{"compound": "Ba2MgIn3", "space_group": "Cm", "method": "linear response in r2SCAN", "electron-phonon coupling λ in r2SCAN, with any correction for spin-orbit coupling": 0.38}